Simulation summary

Formula; System; Functional; Remark; Result
a-SiO2 slab with 4.1 surface OH per nm²; "reaction ethanedithiol → C2H5S2* + H* (by S-H scission, opening one of the surface's Si-O bonds; ethanedithiol = 1,2-ethanedithiol), 1.45 nm² surface unit cell"; HSE06-D3(BJ)//r2SCAN+rVV10; "r2SCAN+rVV10 missed its lab check on barriers; one patch of a glass that a learned potential made; the slab has a lower form"; "Ea from the adsorbed state 1.47 eV; transition-state energy relative to the separated reactants 0.45 eV"
2×1-reconstructed Si(100) with both atoms of each dimer terminated by one H apiece; reaction Si-H* + Hf(NEtMe)4 → Si-Hf(NEtMe)3* + HNEtMe (Hf(NEtMe)4 = tetrakis(ethylmethylamido)hafnium), 1.18 nm² surface unit cell; HSE06-D3(BJ)//r2SCAN+rVV10; "r2SCAN+rVV10 missed its lab check on barriers; crowded by its periodic images"; "Ea from the adsorbed state 0.54 eV; transition-state energy relative to the separated reactants -0.42 eV"
H-covered Si(001)-2×1, with its top two layers of Ge; reaction H* + H* → H2(g) (recombinative desorption) at the two atoms of one dimer (Ge-H and Ge-H), surface cell area 2.36 nm²; rev-vdW-DF2//r2SCAN+rVV10; "r2SCAN+rVV10 missed its lab check on barriers; a higher saddle may lie on the way; a lower path may exist; other bonds change too; the surface rearranged as it relaxed"; "activation energy Ea 2.00 eV; reverse reaction barrier relative to the adsorbed product state 1.06 eV"
a-Si3N4 with 4.3 NH2/nm² and 4.3 NH/nm²; "reaction N-H* + MoCl5 → N-MoCl4* + HCl at a full inhibitor layer of butanoic acid (bound by nPrCOOH + NH2* → C4H7O2* + NH3; 4.3 per nm²), 1.16 nm² surface unit cell"; HSE06-D3(BJ)//r2SCAN+rVV10; "not checked against measurements; from a constrained structure, not a true saddle; its edge-sharing tetrahedra may be unusually reactive; its electronic state is in doubt; one patch of a glass that a learned potential made; the slab has a lower form"; Ea from the adsorbed state 1.67 eV
pristine (100) surface of TiN; "reaction Ru(dmbd)(CO)3 → Ru(dmbd)(CO)2* + CO* (Ru(dmbd)(CO)3 = tricarbonyl(2,3-dimethylbutadiene)ruthenium) at a full inhibitor layer of butanethiol (bound by BuSH → C4H9S* + ½ H2; 5.6 per nm²), less one molecule per cell,, 1.78 nm² surface unit cell"; optB88-vdW//r2SCAN+rVV10; "not checked against measurements; a spectator ligand has slipped on or left its metal; from a constrained structure, not a true saddle; its electronic state is in doubt; other bonds change too; the inhibitors move aside, over an unknown barrier; the reference layer relaxed to a lower form"; Ea from the adsorbed state 2.74 eV
clean platinum (111) surface; "reaction RuCpEt(CO)2 → C9H9O2Ru* + H* (by C-H scission; RuCpEt(CO)2 = dicarbonyl(cyclopentadienyl)(ethyl)ruthenium), 1.07 nm² surface unit cell"; rev-vdW-DF2//r2SCAN+rVV10; "r2SCAN+rVV10 missed its lab check on barriers; its electronic state is in doubt"; "Ea from the adsorbed state 0.66 eV; transition-state energy relative to the separated reactants -1.48 eV"
monoclinic HfO2(-111) with hydroxyl coverages of 2.3 OH/nm² (terminal) and 2.3 OH/nm² (bridging); "reaction O-H* + O-Hf(NMe2)3* → (O)2Hf(NMe2)2* + HNMe2 (later ligand exchange; following O-H* + Hf(NMe2)4 → O-Hf(NMe2)3* + HNMe2; the grafted Hf is bonded to two O of the surface), surface cell area 1.31 nm²"; RPBE//r2SCAN+rVV10; r2SCAN+rVV10 missed its lab check on barriers; "activation energy Ea 1.11 eV; reverse reaction barrier relative to the adsorbed product state 0.83 eV; effective energy barrier including the desorption step (largest climb from any state to any later state) 1.11 eV"
otherwise H-covered Ge (001)-2×1 surface with +1.5% in-plane lattice strain; reaction Cl* + H* → HCl(g) (recombinative desorption) at the two atoms of one dimer (Ge-Cl and Ge-H), surface cell area 2.64 nm²; r2SCAN+rVV10; "this method missed its lab check on barriers; no saddle was found"; activation energy Ea 2.12 eV
otherwise H-saturated 4H-SiC(11-20); "reaction C3H8(g) → CH(CH3)2* + H* (dissociative adsorption; CH(CH3)2 goes to the Si atom and H to the C atom) at two bonded surface atoms (bare Si and bare C), surface cell area 1.07 nm²"; RPBE//r2SCAN+rVV10; "r2SCAN+rVV10 missed its lab check on barriers; a lower path may exist"; "activation barrier from the adsorbed state 1.56 eV; transition-state energy relative to the separated reactants 1.81 eV; reverse activation energy 3.08 eV; overall energy barrier (largest rise from any state to a later one) 1.81 eV"
hydroxylated monoclinic ZrO2 (-111) surface with a bridging OH density of 4.5 nm⁻²; reaction OH* + aniline → NHPh* + H2O, 1.33 nm² surface unit cell; r2SCAN+rVV10; "this method missed its lab check on barriers; includes a rearrangement of the surface"; Ea from the adsorbed state 0.44 eV